compound; symmetry; case; functional; remark; binding energy Eb between the vacancy and the O interstitial (zero-point vibrations omitted, positive if binding is favourable) [eV]; Eb(O–vacancy) for interstitial O (positive = bound, incl. r²SCAN ZPE) [eV]
cubic WN (tungsten mononitride); No. 221; V_N–O complex, nearest neighbors of O: 4 W; RPBE on rescaled r2SCAN geometries; "not checked against measurements; the lowest interstitial has a host atom off its site, which may take a high barrier to reach; in the undisturbed crystal it would dissolve less, bind to vacancies much more strongly and perhaps move faster"; 3.19; 3.19
ZrC; Fm-3m; O trapped at a vacancy of Zr, O next to 5 Zr, host C displaced off the lattice sites; RPBE on rescaled r2SCAN geometries; "not checked against measurements; the lone vacancy reconstructs, with host C displaced off the lattice sites"; 4.06; 4.05